First-principles data

W4Ni2C (Fd-3m)
functional: r²SCAN
V/N: 12.7 A^3/atom

HgCdSe2 (I-42d)
functional: HSE
calculated VBM–CBM gap: 0.67 eV

Fe3Co4Si (P4/mmm)
functional: r²SCAN
ρ: 7.97 g/cc
E_compound − E_competing phases: 15 meV atom⁻¹
cohesion energy: 5.00 eV per atom
DOS(EF): 0.27 per eV per atom

hardystonite (Ca2ZnSi2O7), element: O, face: (0 0 1)
functional: r²SCAN
energy to create one oxygen vacancy on a crystal facet: 5.14 eV

cubic TaRu3 (211) surface (Pm-3m)
functional: r²SCAN
specific surface energy: 2.91 J m⁻²

monoclinic Hg8Cd3AuTe8S4 (Cm)
functional: r²SCAN+rVV10
heat of formation: -0.23 eV per atom

cubic SrSm2O4 (Fd-3m)
functional: HSE
heat of formation: -3.31 eV per atom

Zr2TaTe6 (C2/m), (20-1) surface
functional: r²SCAN+rVV10
specific surface energy: 0.18 J m⁻²